First-principles data

At the rev-vdW-DF2 level, platinum shows a spin moment per Pt atom of 0.00 μ_B.